Formula; Symmetry; System; Method; Result
TcAl; P4/nmm, No. 129; -; DFT (PBEsol); "smallest principal value of the phonon-limited resistivity tensor at room temperature 19.32 μΩ cm; ratio of the largest to the smallest principal resistivity 1.86; phonon-limited electrical resistivity at 77 K from the Ziman formula 2.75 μΩ cm; phonon-limited (1/ρ)(dρ/dT) at room temperature 0.387 % per K; Drude relaxation time at room temperature 55.3 fs; PBEsol plasma energy 1.97 eV"
V3GaC; Cmcm, No. 63; -; r2SCAN meta-GGA; smallest principal value of the phonon-limited resistivity tensor at room temperature 59.23 μΩ cm
Sc12Ni5Al; Immm, No. 71; -; DFT (PBEsol); "smallest principal value of the phonon-limited resistivity tensor at room temperature 132.92 μΩ cm; ratio of the largest to the smallest principal resistivity 1.79; phonon-limited electrical resistivity at 77 K from the Ziman formula 28.83 μΩ cm; phonon-limited (1/ρ)(dρ/dT) at room temperature 0.359 % per K; Drude relaxation time at room temperature 8.1 fs; PBEsol plasma energy 1.86 eV"
Li3Mg4Ni; P4/mmm, No. 123; spin-orbit: if heavy; r2SCAN meta-GGA; "smallest principal value of the phonon-limited resistivity tensor at room temperature 9.19 μΩ cm; ratio of the largest to the smallest principal resistivity 1.16; ρ_ph(77 K) from Ziman's formula (r2SCAN, with any SOC correction) 1.30 μΩ cm; (1/ρ)(dρ/dT) of the phonon-limited resistivity at room temperature in r2SCAN with any SOC correction 0.381 % per K; r2SCAN Drude scattering time τ of electrons at room temperature, including any SOC correction 15.4 fs; plasma energy ħω_p calculated with r2SCAN, including any SOC shift 5.73 eV"
MgGa; I41/a; -; r2SCAN meta-GGA; smallest principal value of the phonon-limited resistivity tensor at room temperature 20.14 μΩ cm